Formula	Space group	Functional	Mean density of states in a window of roughly ±0.4 eV centred on EF [states/eV per atom]
orthorhombic Y₂Co₄GaGe₃	#21	LDA	0.805
tetragonal HfTa₄Si₃	#140	HSE06	0.475